Calculated properties

ordered Ta₀.₅Nb₀.₅AsO₅ (Pm) was studied in HSE, where its theoretical largest energy gap near the Fermi level equals 2.917 eV and its theoretical HOMO-LUMO gap equals 2.917 eV.

Within GGA-PBE, neutral antisite Ge on the Te sublattice (next to 3 Ge and 3 Sb) in a sheet of GeSb₂SeTe₃ (calculated in a cell of 28 atoms) is found to have a theoretical largest energy gap near the Fermi level of 0.350 eV and a theoretical HOMO-LUMO gap of 0.000 eV.

Si substituting for Ti in Hf3TiO8 (P-43m) (1 in 4) was studied in AM05, where its theoretical largest energy gap near the Fermi level equals 3.263 eV and its theoretical HOMO-LUMO gap equals 3.263 eV.

A neutral vacancy on the Fe sublattice in rhombohedral BiFeO₃ (R3c) (calculated in a cell of 30 atoms) was studied in GGA-PBE, where its theoretical largest energy gap near the Fermi level equals 0.386 eV and its theoretical HOMO-LUMO gap equals 0.000 eV.